Calculations on GaN(10-10), with one NH2 on each top Ga and one H on each top N, after adsorbing 8.1 HCl per nm² (0.99 nm² cell) with r²SCAN+rVV10 (remark: from a provisional projection) yield a mean ICOHP of the intact back bonds to N before the modification (surface Ga bonded to 1 Cl of the added atoms) of -5.46 eV and a mean ICOHP of the intact back bonds to N after the modification (surface Ga bonded to 1 Cl of the added atoms) of -5.64 eV.